Calculated properties

ordered Hf0.25Zr0.75 (Pmm2), neutral Hf-on-Zr antisite (site 2 of 3), cell size N_atoms = 32; r2SCAN+SOC; density of states within about 0.4 eV of the Fermi level 0.968 states/eV per atom
HgP2 (P43212), (001) surface, 14.7 Å film; DFT (LDA) (remark: doubtful: it includes the strain energy of another functional's geometry); surface energy 0.56 J/m2
ordered Ta0.1Nb0.9 (110) (P4/mmm), d_slab = 9.2 Å; HSE12s; density of states within about 0.2 eV of the Fermi level 1.131 states/eV per atom
CsAsH2 (Cm), (010) surface, 14.8 Å film; DFT-HSE06; electron affinity 1.35 eV
MgNi5 (100) (Cmmm), d_slab = 10.7 Å; r2SCAN+rVV10; net moment 0.50 μB/atom
BiSbTe3 (R3m), sheet, 1 layer; r2SCAN+D3(BJ) (remark: doubtful); electron affinity 4.23 eV
Sb8Te3 (C2/m), I substituting for Te (6-fold site), sublattice concentration 1/9; DFT-r2SCAN; density of states within about 0.4 eV of the Fermi level 0.314 states/eV per atom
BaCd (Pm-3m), (110) surface, 8.8 Å film; DFT-r2SCAN; surface energy 0.48 J/m2
CaMnFeSi2 (I-4m2); DFT (LDA); density of states within about 0.4 eV of the Fermi level 0.659 states/eV per atom; spin polarisation near the Fermi level -28.01 %; largest spin moment on one atom 2.066 μB
RhPd8 (110) (I4/mmm), d_slab = 11.6 Å; MVS; density of states within about 0.2 eV of the Fermi level 2.278 states/eV per atom
GeSi6C (Amm2), P substituting for Si (next to 1 C), sublattice concentration 1/24; PET-OMAD-S (machine-learned potential); substitution energy 0.30 eV
Janus SnSSe (P3m1), sheet, 1 layer; r2SCAN+D3(BJ); energy of formation -0.42 eV/atom
IrPt2Al3 (Fmmm); DFT-HSE06; density of states within about 0.4 eV of the Fermi level 0.168 states/eV per atom
Rh5Sn (010) (C2/m), d_slab = 5.8 Å; DFT (LDA); work function 5.25 eV
YZn2Ga2 (P4/nmm); DFT-r2SCAN; density of states within about 0.4 eV of the Fermi level 0.240 states/eV per atom
HgZn3S4 (Pm), As substituting for S (site 5 of 8), 1 in 16; DFT-r2SCAN (remark: doubtful: the moment doesn't fit the electron count, so bands are partly filled on this k-mesh); net spin moment of the cell 0.539 μB; largest spin moment on one atom 0.143 μB
Sr2AlO4 (001) (I4/mmm), d_slab = 12.4 Å; SG4; work function 3.92 eV
Ag5Al3, (100) film, about 9 Å thick ({103} on the underlying tetragonal axes), with Pd for the outermost Ag; DFT-HSE06; work function 4.50 eV
ditungsten boride (101) (I4/mcm), d_slab = 3.6 Å; DFT-PBEsol; density of states within about 0.2 eV of the Fermi level 0.728 states/eV per atom
In2SbTe (P4/mmm); r2SCAN+D4 (remark: doubtful: it includes the strain energy of another functional's geometry); energy of formation -0.25 eV/atom
MgZn6O7 (I-4m2), Al substituting for Zn (site 1 of 3), 16.7% Al substitution; DFT-r2SCAN; lattice constant a 3.208 Å; lattice constant c 32.21 Å; mean distance from the doped site to its 4 nearest neighbours 1.830 Å; change in volume per atom 0.380 %
K2AuBi (Cmcm), Ge substituting for Bi, sublattice concentration 1/8; DFT-r2SCAN; net spin moment of the cell 1 μB; largest spin moment on one atom 0.217 μB
PdIn2 (010) (Fddd), d_slab = 7.4 Å; DFT-PBEsol; surface energy 0.91 J/m2
huntite-type LaFe3B4O12; DFT-HSE06 (remark: not the ground state); theoretical widest gap near the Fermi level 3.558 eV; theoretical gap between filled and empty levels 3.558 eV; largest spin moment on one atom 4.208 μB